Simulation summary

the study of a defect (r2SCAN+rVV10, against HSE06's band edges) predicts that interstitial hydrogen in ordered Mg0.25Cd0.25Zn0.5Se (I-42m, no. 121) has a defect's formation energy in mid-gap, under the growth that favours it of 1.79 eV. r2SCAN+rVV10 gives Hg3Cd8WSe12 (P1, no. 1) a volume of 28.4 Å³ per atom. the study of doping limits (r2SCAN, against HSE06's band edges) gives SrHf4N6 (Cmcm, no. 63) a p-type doping limit above the valence-band top of 1.02 eV. r2SCAN+rVV10 gives CuAlTe2 (I-42d) a volume of 27.0 Å³ per atom.